First-principles data

Compound, Symmetry, Case, Method, Remark, Result
rhombohedral BaSrTe₂, R-3m, -, DFT-r2SCAN, -, hole effective mass mh* harmonically averaged over directions 0.404 m_e
tetragonal Nb₂CoIrPb₂, P-4m2, -, DFT-PBEsol, doubtful, hole effective mass mh* harmonically averaged over directions 0.399 m_e
Zn2HgS3, Cmc21, -, DFT-r2SCAN, -, hole effective mass mh* harmonically averaged over directions 0.376 m_e; G_VRH 27.25 GPa; modulus of elasticity (Hill average) 72.51 GPa; ν (Hill average) 0.330; longitudinal wave velocity of the polycrystalline aggregate 4.418 km/s; aggregate shear-wave velocity VS 2.224 km/s
Pb2CdO2Cl2, C2/m, "sheet, 1 layer", rev-vdW-DF2, -, hole effective mass mh* harmonically averaged over directions 2.122 m_e
rhombohedral In₅AlAs₆, R3, -, DFT-r2SCAN, -, hole effective mass mh* harmonically averaged over directions 0.104 m_e
trigonal NaLiBe₂P₂, P-3m1, -, DFT-r2SCAN, -, hole effective mass mh* harmonically averaged over directions 0.441 m_e; G_VRH 44.39 GPa; modulus of elasticity (Hill average) 105.5 GPa; elastic tensor component C11 202.8 GPa; elastic tensor component C12 44.29 GPa
tetragonal K₂Li₃AgV₂O₈, P-4, -, PBEsol+U, doubtful, hole effective mass mh* harmonically averaged over directions 5.536 m_e
hexagonal PbAt₂, P6₃mc, "sheet, 1 layer", DFT (LDA), -, hole effective mass mh* harmonically averaged over directions 0.968 m_e
Ca5MgTe4S2, C2/m, -, DFT-PBEsol, -, hole effective mass mh* harmonically averaged over directions 0.332 m_e
tetragonal Cs₂CdGeTe₄, I-42m, -, r2SCAN+D3(BJ), -, hole effective mass mh* harmonically averaged over directions 0.547 m_e
triclinic In₂AlGaSe₄, P1, -, WC, -, hole effective mass mh* harmonically averaged over directions 0.307 m_e
trigonal CdAt₂, P-3m1, -, DFT (LDA), -, hole effective mass mh* harmonically averaged over directions 0.543 m_e
monoclinic Na₄Ag₂ICl₅, C2/m, -, DFT-PBEsol, doubtful, hole effective mass mh* harmonically averaged over directions 1.509 m_e
orthorhombic CuAsSe₂, Pna2₁, -, DFT-PBEsol, -, hole effective mass mh* harmonically averaged over directions 1.009 m_e; G_VRH 14.66 GPa; modulus of elasticity (Hill average) 39.25 GPa; ν (Hill average) 0.339; longitudinal wave velocity of the polycrystalline aggregate 3.279 km/s
monoclinic AgAs₂, P2₁/c, -, DFT (LDA), -, hole effective mass mh* harmonically averaged over directions 0.372 m_e
SiSe, Cmc21, "sheet, 2 layers", r2SCAN+D3(BJ), -, hole effective mass mh* harmonically averaged over directions 1.108 m_e
rhombohedral CsRb₃Sc₄S₈, R3m, -, SG4, doubtful, hole effective mass mh* harmonically averaged over directions 0.546 m_e
monoclinic MgSn₃O₄, C2/m, "sheet, 1 layer", DFT-r2SCAN, -, hole effective mass mh* harmonically averaged over directions 3.171 m_e
orthorhombic B₄P₃N, Imm2, -, rev-vdW-DF2, doubtful: the gap is so narrow that the bands may be inverted, hole effective mass mh* harmonically averaged over directions 0.322 m_e
Ba2Sr4Te5S, P-1, -, DFT-PBEsol, -, hole effective mass mh* harmonically averaged over directions 0.371 m_e; G_VRH 21.32 GPa; modulus of elasticity (Hill average) 53.40 GPa; Γ-point frequency of the computational cell's topmost phonon branch 183.6 1/cm; ΔE_mix vs. C2/c BaSr₂S₃ and C2/c BaSr₂Te₃ 24.50 meV atom⁻¹; ν (Hill average) 0.252
orthorhombic MgLaNO, Pca2₁, -, DFT-PBEsol, -, hole effective mass mh* harmonically averaged over directions 0.894 m_e; G_VRH 38.06 GPa; modulus of elasticity (Hill average) 100.9 GPa; ν (Hill average) 0.325; longitudinal wave velocity of the polycrystalline aggregate 5.326 km/s
Ca2HgI4, R-3m, "sheet, 1 layer", SCAN+rVV10, doubtful, hole effective mass mh* harmonically averaged over directions 5.469 m_e
tetragonal YNbSe₄, I4₁/a, -, DFT (LDA), doubtful: the gap is so narrow that the bands may be inverted, hole effective mass mh* harmonically averaged over directions 0.634 m_e
Sr3CaN2H2, R-3m, -, DFT-HSE06, doubtful, hole effective mass mh* harmonically averaged over directions 3.290 m_e
rhombohedral YAuO₂, R-3m, -, DFT-PBEsol, -, hole effective mass mh* harmonically averaged over directions 0.515 m_e; G_VRH 28.68 GPa; modulus of elasticity (Hill average) 79.96 GPa; elastic tensor component C11 177.0 GPa; elastic tensor component C12 68.42 GPa
monoclinic BaSbO₃, C2/m, -, OFR2, doubtful, hole effective mass mh* harmonically averaged over directions 0.606 m_e
Cu3NiV4O14, P1, -, DFT-r2SCAN, doubtful, hole effective mass mh* harmonically averaged over directions 3.423 m_e
LaAgW2O8, I-4, -, DFT-PBEsol, doubtful, hole effective mass mh* harmonically averaged over directions 5.700 m_e
rhombohedral RbLi₂BiCl₆, R-3, -, EV93, doubtful, hole effective mass mh* harmonically averaged over directions 4.340 m_e
orthorhombic CsRbGeCl₃Br, Amm2, -, DFT-r2SCAN, doubtful, hole effective mass mh* harmonically averaged over directions 0.221 m_e
monoclinic Sn₂PtSe₄S₂, C2/m, -, r2SCAN+D3(BJ), -, hole effective mass mh* harmonically averaged over directions 0.617 m_e; ΔE_mix vs. C2/m Sn₂PtS₆ and C2/m Sn₂PtSe₆ 25.73 meV atom⁻¹
monoclinic ZnTaVO₆, Cm, -, PBEsol+U, -, hole effective mass mh* harmonically averaged over directions 1.664 m_e